DFT results

Within DFT-HSE06, hexagonal Zn₃NiIr₂Ti₃ [P6̄2m] (in the Ti₃Ir₂NiAl₃ lattice) (remark: doubtful: the average over energy may be far from the value at the Fermi level itself, and can even change the other way) is found to have an average DOS within approximately ±0.2 eV of the Fermi level of 0.587 states/eV per atom.
hexagonal Ga₄SrBa₃Si₄ [P6̄m2] (-2.25% strain applied along the [0001] axis) was studied in DFT-r2SCAN, where its frequency of the lowest Γ-point optical mode (negative values denote imaginary frequencies) equals -29.93 cm⁻¹.
Within DFT-HSE06, trigonal AlZn₂Sc₃ [P3̄m1] is found to have an average DOS within approximately ±0.2 eV of the Fermi level of 0.532 states/eV per atom.
orthorhombic SnAg₂GeTe₄ [Fmm2] was studied in DFT-PBEsol, where its average DOS within approximately ±0.2 eV of the Fermi level equals 0.126 states/eV per atom, its G_VRH equals 11.88 GPa, its VRH-averaged elastic modulus E equals 31.98 GPa, its Poisson's ratio νH in the Hill approximation equals 0.346, its polycrystalline longitudinal sound velocity equals 2.882 km/s and its vt (polycrystal) equals 1.398 km/s.